{"formula": "TaTi3Si3Ge", "sg": "Pm", "xc": "WC", "remark": "doubtful: it includes the strain energy of another functional's geometry", "formation enthalpy [eV atom⁻¹]": -0.48}
{"formula": "Ta4MoS8", "sg": "#164", "xc": "LDA", "remark": "doubtful: it includes the strain energy of another functional's geometry", "formation enthalpy [eV atom⁻¹]": -1.16}